Computed values

PBE gives InGa₆AlN₈ [P4̄2m] (under biaxial strain of +2.4% in the (001) plane, other dimensions fixed) a mean distance to the nearest neighbour of 1.994 Å, a shortest distance from N to its first shell of neighbours of 1.939 Å and a longest distance from N to its first shell of neighbours of 2.166 Å.